{"compound": "copper hydride", "space_group": "P63mc, #186", "system": "+1.2% isotropic strain within the (0001) plane", "method": "DFT (PBEsol)", "calculated smallest direct gap [eV]": 1.380}
{"compound": "CaSnZn2O4", "space_group": "Pmm2", "method": "MS1", "calculated smallest direct gap [eV]": 2.344}